Computed values

r2SCAN, from the optical spectrum predicts that Ga7N6 (gallium nitride) (space group R3m) has a plasma energy of the free electrons of 2.88 eV.
DFT-HSE06 predicts that BiMgSiBO6 (space group P2_1/c) has a magnetic moment of 0.00 μB per atom.